Q: What does GGA-PBE give for ordered Sn0.5Ge0.5 (P3m1)?
A: The D(E) averaged from about 0.4 eV below to about 0.4 eV above E_F is 0.148 states/eV per atom.